bare Ir(111), surface Ir atom (bonded to 9 Ir, and to N of the adsorbate; 0.2 Å above the adsorbate-free surface's top heavy atom; one of 3 alike) beside intact adsorbed Ta(NtBu)(NEt2)3, coverage 0.63 per nm² by RPBE ΔSCF on r2SCAN+rVV10 geometries (remark: its lab check passed, but had no case like this) → Ir 4f7/2 core-level binding energy (CLBE, Fermi-level reference, aligned to one measured peak) 60.61 eV, Ir 4f7/2 core-level shift with respect to the substrate line -0.20 eV
wurtzite ZnO containing 8.33 at.% calcium relative to total cations, (0001) film at +2% biaxial strain, one quasi-random Zn44Ca4O48 cell, lowest unconstrained path found for polarization reversal in 48 formula units by PBEsol (remark: not checked against measurements) → ΔE$_{sw}$ (switching barrier) 42.6 meV per formula unit
corundum (Al$_2$O$_3$), O$_{\mathrm{i}}$-Hf$_{\mathrm{Al}}$ associate, charge -1, C1 symmetry by PBEsol at r2SCAN's lattice → average distance between the defect O and its 2 neighbouring Al atoms in a supercell of 80 lattice sites sampled at a single k-point 1.910 Å
amorphous Ga-Zn oxide (Ga:Zn = 2:1), Zn atom (neighbours O at 1.95, 1.97, 2.06 and 2.12 Å; nearest metal Ga at 2.84 Å; 3.94 Å from the defect) at an O vacancy (charge +2; the missing O was bonded to 3 Ga; nearest metals Ga at 2.5 Å, Ga at 3.3 Å, Zn at 3.3 Å, Zn at 3.4 Å and Ga at 3.5 Å) by HSE06 ΔSCF on r2SCAN geometries (remark: not checked against measurements; a learned potential made the glass; includes a lasting rearrangement of the glass; without the cell's charged background, about 0.2 eV higher per unit of positive charge) → E$_B$(Zn 2p) − ⟨E$_B$(Zn 2p, defect-free film)⟩ 0.62 eV
otherwise Cl-terminated Ge(001)-(2×1), reaction SiH3Cl(g) → SiH3* + Cl* (dissociative adsorption) at the two atoms of one dimer (bare Ge and bare Ge), 2.56 nm² cell by HSE06-D3(BJ)//r2SCAN+rVV10 with a ωB97M-V cluster correction (remark: not checked against measurements) → energy of adsorption before reaction, with negative values for bound states -0.84 eV, energy of the product relative to the separated reactants -1.61 eV
MeOH adsorbed on bare tetragonal SrTiO3(001), SrO-ended, coverage 0.83 per nm², reacted: split into CH3O (on Sr) and H (on O), 1 O-H bond opened by r2SCAN+rVV10 (remark: the real surface's reconstruction is left out) → E$_{ads}$,nl (nonlocal dispersion part of the adsorption energy) -0.15 eV
isolated Mg(ads) at step B (triangular microfacet) of Au(111) by RPBE → step attachment energy at the ascending step edge, relative to the terrace (negative if bound to the step) -0.496 eV
solid Sr(diglyme)(C2H12B2N)2 (C2H12B2N has SMILES [BH3-][N+]([BH3-])(C)C), molecular crystal, space group Pnma, 4 formula units per primitive cell, hypothetical packing copied from the Ca analogue by rev-vdW-DF2 → mean Sr–O bond distance 2.595 Å, mean Sr–B bond distance 2.977 Å, closest intermolecular H···H contact 2.03 Å, closest approach of boron and hydrogen atoms in different molecules 2.74 Å, closest approach of carbon and hydrogen atoms in different molecules 2.85 Å
the gas-phase ligand exchange Ir(CH3)3F3 + Al(CH3)3 → Ir(CH3)4F2 + Al(CH3)2F by ωB97M-V//ωB97X-D3(BJ) (remark: not checked against measurements; strong spin-orbit coupling is left out) → molar reaction enthalpy Δ$_r$H at T = 298 K -159.2 kJ/mol, Gibbs free energy of the products relative to the reactants at 100 °C and 1 bar -159.6 kJ/mol, Gibbs free energy of the products relative to the reactants at 200 °C and 1 bar -159.9 kJ/mol, Gibbs free energy of the products relative to the reactants at 300 °C and 1 bar -160.1 kJ/mol, Gibbs free energy of the products relative to the reactants at 400 °C and 1 bar -160.4 kJ/mol
a-SiO$_2$ surface, OH coverage 4.1 nm⁻², reaction O-H* + O-GeCl3* → (O)2GeCl2* + HCl (later ligand exchange; following O-H* + GeCl4 → O-GeCl3* + HCl; the grafted Ge is bonded to one O of the surface), 1.45 nm² cell by r2SCAN+rVV10 (remark: one patch of a glass that a learned potential made) → zero-point vibrational energy correction to the barrier height -0.12 eV, ΔZPE of reaction (to separated products) -0.13 eV
NiCl$_2$* dissociation to NiCl* and Cl* on the Ni/Si-terminated NiSi(111) surface at a preadsorbed I coverage of 5.2 nm⁻², 1.16 nm² cell by harmonic transition-state theory on r2SCAN+rVV10//rev-vdW-DF2 (remark: the same calculation in rev-vdW-DF2 missed its lab check on clean surfaces' barriers; the layer rearranges into a higher form than its reference, and a lower one may exist; the barrier may be too high, as the path starts above the reactants' lowest state; the saddle has no imaginary mode on a rigid slab; the saddle is mainly another motion than the bond's breaking) → 300 °C reverse rate constant per site at unit coverages, log10(k/s⁻¹) 3.2
amorphous In-Ga mixed oxide with a molar In-to-Ga ratio of 3:1, random O atom, defect-free by r2SCAN with a full core hole (remark: such values missed their lab check; a learned potential made the glass) → centre of gravity of the oxygen K-edge absorption spectrum over 528–548 eV, with 1 eV broadening and calibration to the measured peak of ZnO, averaged across the 11 sites with 4 In as bonded neighbours 538.25 eV, mean O K-edge absorption centroid energy of the 8 O atoms bonded to 1 In and 2 Ga (window 528–548 eV, broadening 1 eV, energy scale calibrated to the measured peak of ZnO) 538.63 eV
amorphous InGaZnO_x (In/Ga/Zn molar ratio 5/1/6), O atom (bonded to 3 In and 1 Zn; 2.93 Å from the defect) at an O vacancy holding two H (charge 0; as one H on metal and a hydroxyl; the missing O was bonded to 2 In and 1 Ga; nearest metals Ga at 1.9 Å, In at 2.3 Å, In at 2.5 Å, Zn at 3.2 Å and Zn at 3.8 Å) by LAK on r2SCAN geometries (remark: such values missed their lab check; a learned potential made the glass; it may ionize in a larger cell) → oxygen-17 quadrupolar coupling C_Q 3.58 MHz
O/Ru(10$\bar{1}$0) at a coverage of 6.5 atoms/nm², recoil ejection of O from the surface, kick along the outward normal to the O atom, which has 3 O-Ru bonds to the surface and is outermost, 0.92 nm² cell at 0 K by r2SCAN molecular dynamics (remark: not checked against measurements) → outward kinetic energy of escaped oxygen (estimated, 6.101 eV recoil) 0.05 eV, outward kinetic energy of escaped oxygen (estimated, 7.996 eV recoil) 2.23 eV
amorphous In-Zn oxide (In:Zn = 1:2), Zn atom (bonded to 4 O; 3.88 Å from the defect) at an O vacancy (charge +2; the missing O was bonded to 2 In and 2 Zn; nearest metals In at 2.4 Å, Zn at 2.5 Å, Zn at 2.7 Å, In at 2.8 Å and Zn at 2.9 Å) by r²SCAN (remark: not checked against measurements; a learned potential made the glass; includes a lasting rearrangement of the glass; without the cell's charged background, about 0.2 eV higher per unit of positive charge; with the core hole its sign may differ) → initial-state ΔBE(Zn 1s) vs. the Zn mean in the defect-free film 0.06 eV, initial-state ΔBE(Zn 1s) vs. the same atom without the defect 0.10 eV
reaction [VOF(H$_2$O)$_4$]⁺(aq) ⇌ [VOF(OH)(H$_2$O)$_3$](aq) + H⁺(aq) by r2SCAN-D4/SMD//B3LYP-D4 with 12 explicit outer waters (remark: the same calculation in ωB97M-V/SMD missed its lab check; the method's mean absolute error on like measurements is 2.6 log units; a structure keeps a stray imaginary mode) → pK_a at 25 °C 4.2